First-principles data

* cubic CuAg₃ [#221]: PET-OMAD-S (machine-learned potential) polycrystalline longitudinal elastic wave velocity vl 4.106 km/s, isotropic aggregate VS 1.948 km/s, elastic-constant Debye temperature TD 262.5 K